Formula & Space group & Case & Functional & Remark & Result \\
\hline
3C-SiC & F$\bar{4}$3m & ruthenium atom occupying a carbon lattice site, uncharged defects, concentration 1×10^20 cm^-3 & HSE06 (partly with r²SCAN force constants) + T-matrix and Boltzmann transport & the same calculation in r2SCAN missed its lab check; from a small supercell, whose images affect the defect strongly & mean phonon-defect scattering rate at 2 THz (force-constant perturbation only) 0.18 ns⁻¹; mean phonon-defect scattering rate at 3 THz (force-constant perturbation only) 1.0 ns⁻¹; mean phonon-defect scattering rate at 4 THz (force-constant perturbation only) 4.7 ns⁻¹; mean phonon-defect scattering rate at 6 THz (force-constant perturbation only) 100 ns⁻¹; mean phonon-defect scattering rate at 8 THz (force-constant perturbation only) 140 ns⁻¹; mean phonon-defect scattering rate at 12 THz (force-constant perturbation only) 110 ns⁻¹ \\
wurtzite ZnO & P63mc & Ti on Zn's site, charge +2, no free-carrier scattering, 1e20 defects/cm³ & PBEsol (partly with r²SCAN force constants) + T-matrix and Boltzmann transport & the same calculation in r2SCAN missed its lab check on dopants that give free carriers; the defect's scattering is probably a little low & mean phonon-defect scattering rate at 1.5 THz (force-constant perturbation only) 1.4 ns⁻¹; mean phonon-defect scattering rate at 2 THz (force-constant perturbation only) 4.9 ns⁻¹; mean phonon-defect scattering rate at 3 THz (force-constant perturbation only) 40 ns⁻¹; mean phonon-defect scattering rate at 4 THz (force-constant perturbation only) 47 ns⁻¹ \\
ZnInGaO4 & R3m & Zr on Ga's site, ordered model, charge +1, no free-carrier scattering, 1e20 defects/cm³ & PBEsol (partly with r²SCAN force constants) + T-matrix and Boltzmann transport & the same calculation in r2SCAN missed its lab check on dopants that give free carriers; the defect's scattering is probably a little low; the real, disordered material conducts heat much less well & mean phonon-defect scattering rate at 0.5 THz (force-constant perturbation only) 0.0050 ns⁻¹; mean phonon-defect scattering rate at 1 THz (force-constant perturbation only) 0.079 ns⁻¹; mean phonon-defect scattering rate at 1.5 THz (force-constant perturbation only) 0.41 ns⁻¹; mean phonon-defect scattering rate at 2 THz (force-constant perturbation only) 1.6 ns⁻¹; mean phonon-defect scattering rate at 3 THz (force-constant perturbation only) 27 ns⁻¹; mean phonon-defect scattering rate at 4 THz (force-constant perturbation only) 36 ns⁻¹ \\
MgO & Fm-3m & Pt on Mg's site, charge +2, no free-carrier scattering, 1e20 defects/cm³ & r²SCAN + T-matrix and Boltzmann transport & this method missed its lab check on dopants that give free carriers; the defect's scattering is probably a little low & mean phonon-defect scattering rate at 2 THz (force-constant perturbation only) 0.031 ns⁻¹; mean phonon-defect scattering rate at 3 THz (force-constant perturbation only) 0.18 ns⁻¹; mean phonon-defect scattering rate at 4 THz (force-constant perturbation only) 0.65 ns⁻¹; mean phonon-defect scattering rate at 6 THz (force-constant perturbation only) 6.1 ns⁻¹; mean phonon-defect scattering rate at 8 THz (force-constant perturbation only) 42 ns⁻¹; mean phonon-defect scattering rate at 12 THz (force-constant perturbation only) 160 ns⁻¹ \\
zincblende AlP & F$\bar{4}$3m & tin atom occupying a phosphorus lattice site, charge -1, defect conc. 1E20 cm-3, w/o free-carrier scattering & r²SCAN + T-matrix and Boltzmann transport & this method missed its lab check on dopants that give free carriers; the defect's scattering is probably a little low & mean phonon-defect scattering rate at 1 THz (force-constant perturbation only) 0.041 ns⁻¹; mean phonon-defect scattering rate at 1.5 THz (force-constant perturbation only) 0.23 ns⁻¹; mean phonon-defect scattering rate at 2 THz (force-constant perturbation only) 0.94 ns⁻¹; mean phonon-defect scattering rate at 3 THz (force-constant perturbation only) 13 ns⁻¹; mean phonon-defect scattering rate at 4 THz (force-constant perturbation only) 84 ns⁻¹; mean phonon-defect scattering rate at 6 THz (force-constant perturbation only) 67 ns⁻¹ \\
cubic BAs & F$\bar{4}$3m & fluorine atom occupying an arsenic lattice site, charge state -1, 1 unpaired electron, off-center F, free-carrier scattering neglected, defect concentration 1×10²⁰ cm⁻³ & PBEsol (partly with r²SCAN force constants) + T-matrix and Boltzmann transport & the same calculation in r2SCAN missed its lab check on dopants that give free carriers; leaves out scattering by the defect's spin or reorientation & mean phonon-defect scattering rate at 1.5 THz (force-constant perturbation only) 3.5 ns⁻¹; mean phonon-defect scattering rate at 2 THz (force-constant perturbation only) 260 ns⁻¹; mean phonon-defect scattering rate at 3 THz (force-constant perturbation only) 64 ns⁻¹; mean phonon-defect scattering rate at 4 THz (force-constant perturbation only) 100 ns⁻¹; mean phonon-defect scattering rate at 6 THz (force-constant perturbation only) 84 ns⁻¹; mean phonon-defect scattering rate at 8 THz (force-constant perturbation only) 70 ns⁻¹ \\
alpha-Al$_2$O$_3$ & R$\bar{3}$c & lithium at an interstitial site, charge +1, defect conc. 1E20 cm-3, w/o free-carrier scattering & r²SCAN + T-matrix and Boltzmann transport & this method missed its lab check on dopants that give free carriers; the defect's scattering is probably a little low & mean phonon-defect scattering rate at 2 THz (force-constant perturbation only) 0.089 ns⁻¹; mean phonon-defect scattering rate at 3 THz (force-constant perturbation only) 0.45 ns⁻¹; mean phonon-defect scattering rate at 4 THz (force-constant perturbation only) 1.5 ns⁻¹; mean phonon-defect scattering rate at 6 THz (force-constant perturbation only) 13 ns⁻¹; mean phonon-defect scattering rate at 8 THz (force-constant perturbation only) 58 ns⁻¹; mean phonon-defect scattering rate at 12 THz (force-constant perturbation only) 99 ns⁻¹ \\
monoclinic ZrO2 & P21/c & F on O's site, threefold O site, charge +1, no free-carrier scattering, 1e20 defects/cm³ & PBEsol (partly with r²SCAN force constants) + T-matrix and Boltzmann transport & the same calculation in r2SCAN missed its lab check on dopants that give free carriers; the defect's scattering is probably a little low; the host's anharmonic force constants fit less well than usual & mean phonon-defect scattering rate at 1.5 THz (force-constant perturbation only) 0.19 ns⁻¹; mean phonon-defect scattering rate at 2 THz (force-constant perturbation only) 0.61 ns⁻¹; mean phonon-defect scattering rate at 3 THz (force-constant perturbation only) 4.6 ns⁻¹; mean phonon-defect scattering rate at 4 THz (force-constant perturbation only) 18 ns⁻¹; mean phonon-defect scattering rate at 6 THz (force-constant perturbation only) 41 ns⁻¹; mean phonon-defect scattering rate at 8 THz (force-constant perturbation only) 40 ns⁻¹ \\
BN & F$\bar{4}$3m & carbon atom occupying a boron lattice site, charge +1, defect conc. 1E20 cm-3, w/o free-carrier scattering & PBEsol (partly with r²SCAN force constants) + T-matrix and Boltzmann transport & the same calculation in r2SCAN missed its lab check on dopants that give free carriers; the defect's scattering is probably a little low & mean phonon-defect scattering rate at 3 THz (force-constant perturbation only) 0.0031 ns⁻¹; mean phonon-defect scattering rate at 4 THz (force-constant perturbation only) 0.011 ns⁻¹; mean phonon-defect scattering rate at 6 THz (force-constant perturbation only) 0.070 ns⁻¹; mean phonon-defect scattering rate at 8 THz (force-constant perturbation only) 0.25 ns⁻¹; mean phonon-defect scattering rate at 12 THz (force-constant perturbation only) 1.6 ns⁻¹; mean phonon-defect scattering rate at 16 THz (force-constant perturbation only) 7.1 ns⁻¹ \\
β-Ga$_2$O$_3$ & - & fluorine at an interstitial site, charge -1, defect conc. 1E20 cm-3, w/o free-carrier scattering & r²SCAN + T-matrix and Boltzmann transport & this method missed its lab check on dopants that give free carriers; the defect's scattering is probably a little low; the longest shear waves are probably too slow & mean phonon-defect scattering rate at 1 THz (force-constant perturbation only) 0.26 ns⁻¹ \\
diamond-cubic Ge & - & substitutional lead, uncharged defects, concentration 1×10^20 cm^-3 & PBEsol (partly with r²SCAN force constants) + T-matrix and Boltzmann transport & the same calculation in r2SCAN missed its lab check; the host's gap nearly or wholly closes in this functional & mean phonon-defect scattering rate at 0.5 THz (force-constant perturbation only) 0.0068 ns⁻¹; mean phonon-defect scattering rate at 1 THz (force-constant perturbation only) 0.13 ns⁻¹; mean phonon-defect scattering rate at 1.5 THz (force-constant perturbation only) 4.2 ns⁻¹; mean phonon-defect scattering rate at 2 THz (force-constant perturbation only) 49 ns⁻¹; mean phonon-defect scattering rate at 3 THz (force-constant perturbation only) 28 ns⁻¹; mean phonon-defect scattering rate at 4 THz (force-constant perturbation only) 0.57 ns⁻¹ \\
diamond (C) & - & substitutional silver, defect conc. 1E20/cm³, zero charge, 3 unpaired e⁻ & r²SCAN + T-matrix and Boltzmann transport & this method missed its lab check; leaves out scattering by the defect's spin or reorientation & mean phonon-defect scattering rate at 4 THz (force-constant perturbation only) 0.33 ns⁻¹; mean phonon-defect scattering rate at 6 THz (force-constant perturbation only) 1.8 ns⁻¹; mean phonon-defect scattering rate at 8 THz (force-constant perturbation only) 7.7 ns⁻¹; mean phonon-defect scattering rate at 12 THz (force-constant perturbation only) 260 ns⁻¹; mean phonon-defect scattering rate at 16 THz (force-constant perturbation only) 130 ns⁻¹; mean phonon-defect scattering rate at 24 THz (force-constant perturbation only) 100 ns⁻¹ \\
zincblende GeSi & - & hafnium atom occupying a germanium lattice site, ordered configuration, 1×10²⁰ cm⁻³ neutral defects, Hf displaced from the lattice site on relaxation & HSE06 (partly with r²SCAN force constants) + T-matrix and Boltzmann transport & the same calculation in r2SCAN missed its lab check; from a small supercell, whose images affect the defect strongly; the real, disordered material conducts heat much less well & mean phonon-defect scattering rate at 0.5 THz (force-constant perturbation only) 0.059 ns⁻¹; mean phonon-defect scattering rate at 1 THz (force-constant perturbation only) 1.1 ns⁻¹; mean phonon-defect scattering rate at 1.5 THz (force-constant perturbation only) 9.9 ns⁻¹; mean phonon-defect scattering rate at 2 THz (force-constant perturbation only) 120 ns⁻¹; mean phonon-defect scattering rate at 3 THz (force-constant perturbation only) 100 ns⁻¹; mean phonon-defect scattering rate at 4 THz (force-constant perturbation only) 68 ns⁻¹ \\
c-In$_2$O$_3$ & - & magnesium atom occupying an indium lattice site, In(C2) site, q = -1, without phonon-carrier scattering, n$_{def}$ = 1e20 cm⁻³ & r²SCAN + T-matrix and Boltzmann transport & this method missed its lab check on dopants that give free carriers; the defect's scattering is probably a little low & mean phonon-defect scattering rate at 0.5 THz (force-constant perturbation only) 0.0034 ns⁻¹; mean phonon-defect scattering rate at 1 THz (force-constant perturbation only) 0.059 ns⁻¹; mean phonon-defect scattering rate at 1.5 THz (force-constant perturbation only) 0.35 ns⁻¹; mean phonon-defect scattering rate at 2 THz (force-constant perturbation only) 1.3 ns⁻¹; mean phonon-defect scattering rate at 3 THz (force-constant perturbation only) 11 ns⁻¹; mean phonon-defect scattering rate at 4 THz (force-constant perturbation only) 39 ns⁻¹ \\
zinc-blende GaAs & F-43m & interstitial O, neutral, 1e20 defects/cm³ & r²SCAN + T-matrix and Boltzmann transport & this method missed its lab check; rough, as an atom is too loosely held to be harmonic; its structure depends on the supercell's size & mean phonon-defect scattering rate at 0.5 THz (force-constant perturbation only) 0.037 ns⁻¹; mean phonon-defect scattering rate at 1 THz (force-constant perturbation only) 85 ns⁻¹; mean phonon-defect scattering rate at 1.5 THz (force-constant perturbation only) 5.3 ns⁻¹; mean phonon-defect scattering rate at 2 THz (force-constant perturbation only) 36 ns⁻¹; mean phonon-defect scattering rate at 3 THz (force-constant perturbation only) 28 ns⁻¹; mean phonon-defect scattering rate at 4 THz (force-constant perturbation only) 4.0 ns⁻¹ \\
wurtzite AlN & P6$_3$mc & antimony atom occupying an aluminum lattice site, charge +2, defect conc. 1E20 cm-3, w/o free-carrier scattering & PBEsol (partly with r²SCAN force constants) + T-matrix and Boltzmann transport & the same calculation in r2SCAN missed its lab check on dopants that give free carriers; the defect's scattering is probably a little low & mean phonon-defect scattering rate at 2 THz (force-constant perturbation only) 0.15 ns⁻¹; mean phonon-defect scattering rate at 3 THz (force-constant perturbation only) 0.93 ns⁻¹; mean phonon-defect scattering rate at 4 THz (force-constant perturbation only) 3.0 ns⁻¹; mean phonon-defect scattering rate at 6 THz (force-constant perturbation only) 27 ns⁻¹; mean phonon-defect scattering rate at 8 THz (force-constant perturbation only) 54 ns⁻¹; mean phonon-defect scattering rate at 12 THz (force-constant perturbation only) 33 ns⁻¹ \\